Simulation summary

According to scalar-relativistic PBE0, an isolated pair of neutral K and Mn atoms (lowest electronic state found, head-on collision, by centre-of-mass energy) (remark: not checked against measurements) has a closest-approach distance at 1000 eV of 0.4868 Å and a closest-approach distance at 3000 eV of 0.326 Å.
At the scalar-relativistic MP2 level, an isolated Ar⁰–Te⁰ atom pair (lowest-lying state found, central collision (b = 0), energy in the centre-of-mass frame) (remark: not checked against measurements) shows a closest-approach distance at 1000 eV of 0.599 Å and a closest-approach distance at 3000 eV of 0.4034 Å.
According to scalar-relativistic CCSD(T), an isolated Mo⁰–Hg⁰ atom pair (lowest-lying state found, central collision (b = 0), energy in the centre-of-mass frame) (remark: not checked against measurements) has a closest-approach distance at 1 eV of 2.339 Å, a closest-approach distance at 3 eV of 2.127 Å, a closest-approach distance at 10 eV of 1.843 Å, a closest-approach distance at 30 eV of 1.550 Å, a closest-approach distance at 100 eV of 1.234 Å and a closest-approach distance at 300 eV of 0.981 Å.
At the scalar-relativistic r²SCAN level, an isolated Pd⁰–Te⁰ atom pair (lowest-lying state found, central collision (b = 0), energy in the centre-of-mass frame) (remark: not checked against measurements) shows a closest-approach distance at 1 eV of 1.897 Å, a closest-approach distance at 3 eV of 1.826 Å, a closest-approach distance at 10 eV of 1.674 Å, a closest-approach distance at 30 eV of 1.476 Å, a closest-approach distance at 100 eV of 1.221 Å and a closest-approach distance at 300 eV of 0.974 Å.
At the scalar-relativistic MP2 level, an isolated V⁰–Rh⁰ atom pair (lowest-lying state found, central collision (b = 0), energy in the centre-of-mass frame) (remark: not checked against measurements; less sure, as one determinant describes the pair poorly) shows a closest-approach distance at 1000 eV of 0.595 Å.
According to scalar-relativistic LDA, an isolated Mn⁰–I⁰ atom pair (lowest-lying state found, central collision (b = 0), energy in the centre-of-mass frame) (remark: not checked against measurements) has a closest-approach distance at 1 eV of 1.841 Å, a closest-approach distance at 3 eV of 1.762 Å, a closest-approach distance at 10 eV of 1.601 Å, a closest-approach distance at 30 eV of 1.388 Å, a closest-approach distance at 100 eV of 1.110 Å and a closest-approach distance at 300 eV of 0.863 Å.
According to scalar-relativistic r²SCAN, an isolated pair of neutral Ru and Pt atoms (lowest electronic state found, head-on collision, by centre-of-mass energy) (remark: not checked against measurements) has a closest-approach distance at 300 eV of 0.963 Å, a closest-approach distance at 1000 eV of 0.734 Å and a closest-approach distance at 3000 eV of 0.538 Å.
At the scalar-relativistic MP2 level, an isolated Sr⁰–Y⁰ atom pair (lowest-lying state found, central collision (b = 0), energy in the centre-of-mass frame) (remark: not checked against measurements; less sure, as one determinant describes the pair poorly) shows a closest-approach distance at 1 eV of 2.738 Å, a closest-approach distance at 3 eV of 2.297 Å and a closest-approach distance at 10 eV of 1.844 Å.
At the scalar-relativistic r²SCAN level, an isolated Be⁰–Mg⁰ atom pair (lowest-lying state found, central collision (b = 0), energy in the centre-of-mass frame) (remark: not checked against measurements) shows a closest-approach distance at 1000 eV of 0.2193 Å and a closest-approach distance at 3000 eV of 0.117 Å.
According to scalar-relativistic CCSD(T), an isolated S⁰–In⁰ atom pair (lowest-lying state found, central collision (b = 0), energy in the centre-of-mass frame) (remark: not checked against measurements) has a closest-approach distance at 1 eV of 1.768 Å, a closest-approach distance at 3 eV of 1.695 Å, a closest-approach distance at 10 eV of 1.539 Å, a closest-approach distance at 30 eV of 1.320 Å, a closest-approach distance at 100 eV of 1.037 Å and a closest-approach distance at 300 eV of 0.803 Å.
According to scalar-relativistic LDA, an isolated N⁰–Y⁰ atom pair (lowest-lying state found, central collision (b = 0), energy in the centre-of-mass frame) (remark: not checked against measurements) has a closest-approach distance at 1 eV of 1.318 Å, a closest-approach distance at 3 eV of 1.277 Å, a closest-approach distance at 10 eV of 1.175 Å, a closest-approach distance at 30 eV of 1.027 Å, a closest-approach distance at 100 eV of 0.826 Å and a closest-approach distance at 300 eV of 0.623 Å.
At the scalar-relativistic MP2 level, an isolated P⁰–Rh⁰ atom pair (lowest-lying state found, central collision (b = 0), energy in the centre-of-mass frame) (remark: not checked against measurements; far from CCSD(T), as second order isn't enough) shows a closest-approach distance at 1 eV of 1.540 Å and a closest-approach distance at 3 eV of 1.494 Å.
At the scalar-relativistic CCSD(T) level, an isolated Co⁰–Ta⁰ atom pair (lowest-lying state found, central collision (b = 0), energy in the centre-of-mass frame) (remark: not checked against measurements; lacks spin-orbit coupling, which matters here; less sure, as one determinant describes the pair poorly) shows a closest-approach distance at 1 eV of 1.628 Å.
At the scalar-relativistic r²SCAN level, an isolated Cl⁰–Pb⁰ atom pair (lowest-lying state found, central collision (b = 0), energy in the centre-of-mass frame) (remark: not checked against measurements; lacks spin-orbit coupling, which matters here) shows a closest-approach distance at 1 eV of 1.862 Å, a closest-approach distance at 3 eV of 1.791 Å, a closest-approach distance at 10 eV of 1.634 Å, a closest-approach distance at 30 eV of 1.416 Å and a closest-approach distance at 100 eV of 1.125 Å.
According to scalar-relativistic CCSD(T), an isolated P⁰–K⁰ atom pair (lowest-lying state found, central collision (b = 0), energy in the centre-of-mass frame) (remark: not checked against measurements) has a closest-approach distance at 1000 eV of 0.4374 Å and a closest-approach distance at 3000 eV of 0.2762 Å.
According to scalar-relativistic r²SCAN, an isolated neutral Cl–Cl atom pair (lowest-lying state found, central collision (b = 0), energy in the centre-of-mass frame) (remark: not checked against measurements) has a closest-approach distance at 1000 eV of 0.4398 Å and a closest-approach distance at 3000 eV of 0.2783 Å.